At the RPBE//rev-vdW-DF2 level, the elementary step cyclo[C(CC)CCC(CH2)CHCH]* → cyclo[C(CC)CCC(CH)CHCH]* + H* on the Ru(10-15) surface shows an activation barrier from the adsorbed reactant of 1.00 eV.

At the RPBE//rev-vdW-DF2 level, the reaction CHCO* → CH* + CO* on Rh(111) shows an activation barrier from the adsorbed reactant of 0.31 eV.

At the rev-vdW-DF2 level, CHOH* → HCO* + H* on Co(0001) (remark: this method missed its lab check) shows an activation barrier from the adsorbed reactant of 0.77 eV.

According to optB88-vdW//rev-vdW-DF2, CH3C(CH)CH(a) → CH3CCH(a) + CH(a) on the molybdenum (110) surface (remark: the same calculation in rev-vdW-DF2 missed its lab check) has an activation barrier from the adsorbed reactant of 0.32 eV.

At the rev-vdW-DF2 level, the surface step cyclo[CH(SiCl3)CHCHCHCH]* → (Cp)* + SiCl3* on the Si-terminated C54-TiSi2(111) surface (remark: this method missed its lab check; a lower path, on which other bonds change too, may exist) shows an activation barrier from the adsorbed reactant of 1.11 eV and an energy of the transition state relative to the gas-phase reactant of 0.33 eV.

According to rev-vdW-DF2, the formation of cyclo[CH(Si)CHCHCHCH]* and H* from cyclo[CH(SiH)CHCHCHCH]* on the Si termination of tetragonal MoSi2(112) (remark: this method missed its lab check; the surface itself rearranges; the barrier may be too low, as DFT didn't follow the whole path) has an activation barrier from the adsorbed reactant of 0.77 eV.

At the r2SCAN+rVV10//rev-vdW-DF2 level, the reaction Rh(cyclo[CCHCHCHCH])(C2H4)2* → Rh(C2H4)2* + cyclo[CCHCHCHCH]* on Si-terminated MnP-type RhSi(011) (axes b < a < c) (remark: the same calculation in rev-vdW-DF2 missed its lab check; the saddle has no imaginary mode on a rigid slab; the barrier may be too low, as DFT didn't follow the whole path) shows an activation barrier from the adsorbed reactant of 0.99 eV.

According to r2SCAN+rVV10//rev-vdW-DF2, CH3CH(CH2)CH3 ligand loss, Al(CH3CH(CH2)CH3)I2* → AlI2* + CH3CH(CH2)CH3*, on the Al/Sc-terminated (111) face of Al3Sc (remark: the same calculation in rev-vdW-DF2 missed its lab check) has an activation barrier from the adsorbed reactant of 1.22 eV and an energy of the transition state relative to the gas-phase reactant of -1.26 eV.